1. ordered CuIn0.5Al0.5O2 in No. 44, -3% (100) biaxial strain: DFT (LDA) theoretical min. direct gap 1.261 eV
2. CoRu3 in No. 44, -1.5% [010] uniaxial strain: PET-OMat-S (machine-learned potential) average volume per atom 12.9 Å³ per atom
3. YMg2CSb in No. 123: DFT (r2SCAN) density of states within about 0.2 eV of the Fermi energy 0.095 states/eV per atom
4. CoFeTe2, 2D slab, biaxial strain ε_∥ = +2.25%: LDA (VWN) (remark: doubtful) theoretical bandgap energy 0.00 eV